crystal; symmetry; system; functional; remark; result
iridium monosilicide (IrSi); Pnma, #62; MnP-type structure, axes b < a < c, in tension along [001], other stresses relaxed; DFT (r2SCAN); -; "lateral strain ε_lat normal to the plane containing the load axis and [100] at 15% longitudinal tensile strain -8.9 %; lateral strain ε_lat normal to the plane containing the load axis and [100] at 17.5% longitudinal tensile strain -9.9 %; lateral strain ε_lat normal to the plane containing the load axis and [100] at 18.8% longitudinal tensile strain -10.4 %; lateral strain ε_lat normal to the plane containing the load axis and [100] at 20% longitudinal tensile strain -11.0 %"
titanium disilicide (TiSi₂); P6₂22, #180; C40 structure, in tension along [2-1-10], other stresses relaxed; DFT (r2SCAN); -; "lateral strain ε_lat parallel to [0001] at 1% axial extension -0.1 %; lateral strain ε_lat parallel to [0001] at 2.5% axial extension -0.2 %; lateral strain ε_lat parallel to [0001] at 5% axial extension -0.5 %; lateral strain ε_lat parallel to [0001] at 7.5% axial extension -0.7 %; lateral strain ε_lat parallel to [0001] at 10% axial extension -1.0 %; lateral strain ε_lat parallel to [0001] at 12.5% axial extension -1.3 %"
zinc monosulfide (ZnS); F4̄3m, #216; in tension along [100], other stresses relaxed; DFT (r2SCAN); -; "lateral strain ε_lat normal to the plane containing the load axis and [010] at 1% longitudinal tensile strain -0.4 %; lateral strain ε_lat normal to the plane containing the load axis and [010] at 2.5% longitudinal tensile strain -0.9 %; lateral strain ε_lat normal to the plane containing the load axis and [010] at 5% longitudinal tensile strain -1.8 %; lateral strain ε_lat normal to the plane containing the load axis and [010] at 7.5% longitudinal tensile strain -2.6 %; lateral strain ε_lat normal to the plane containing the load axis and [010] at 10% longitudinal tensile strain -3.3 %; lateral strain ε_lat normal to the plane containing the load axis and [010] at 12.5% longitudinal tensile strain -4.0 %"
platinum monosilicide (PtSi); Pnma, #62; MnP-type structure, axes b < a < c, in tension along [001], other stresses relaxed; DFT (r2SCAN); in r2SCAN the structure is unstable, or nearly so, even before it's strained; "lateral strain ε_lat normal to the plane containing the load axis and [100] at 12.5% longitudinal tensile strain -4.4 %; lateral strain ε_lat normal to the plane containing the load axis and [100] at 13.1% longitudinal tensile strain -4.5 %"